DFT results

r²SCAN predicts that NdMn2Si2 (I4/mmm) has a reflectivity at 450 nm of 47 %, a reflectivity at 550 nm of 51 %, a reflectivity at 633 nm of 45 % and a reflectivity at 650 nm of 45 %.